Formula	System	Functional	Remark	Mean length of the stretching bonds [Å]
low-cristobalite SiO2(101) (single-silanol coverage: 4.9 nm⁻²)	band of the O-H stretch of weakly hydrogen-bonded OH bonded to Hf and Si (one mode per cell) at the reacting site after the step Hf-O-H* + HfCl4 → Hf-O-HfCl3* + HCl (earlier: HfCl4 binds at O-H and loses Cl as HCl, then H2O replaces the grafted group's Cl with OH, releasing HCl (three times)), 1.6 nm² surface cell	rev-vdW-DF2	the product may have lower forms	0.990
otherwise H-passivated (110) surface of Si	band of the Si-H stretch of SiH2 bonded to Ge and Si (2 modes per cell) at the reacting site after the step Si2H6(g) → Si2H5* + H* (at two bonded surface atoms (bare Ge and bare Ge)), 1.3 nm² surface cell	rev-vdW-DF2	the product may have lower forms	1.504
β-Si3N4(0001) surface terminated with 6.0 NH2 and 6.0 NH per nm²	band of the antisymmetric N-H stretch of hydrogen-bonded NH2 bonded to two Si (one mode per cell) at the reacting site after the step N-MoCl4* + NH3 → N-MoCl3(NH2)* + HCl (earlier: MoCl5 binds at N-H and loses Cl as HCl; one surface proton had also moved), 1.5 nm² surface cell	rev-vdW-DF2	the product may have lower forms	1.062
hydroxylated alpha-Al2O3 (0001) carrying 15.3 × 10¹⁴ bridging OH/cm²	band of the antisymmetric Al-O stretch of OH bonded to two Al (mixed with the skeletal bend at Al bonded to six O; bend of OH bonded to two Al; one mode per cell) at the reacting site after the step O-H* + O-HfCl3* → (O)2HfCl2* + HCl (earlier: HfCl4 binds at O-H and loses Cl as HCl), 1.4 nm² surface cell	GGA-PBEsol	the product may have lower forms	1.842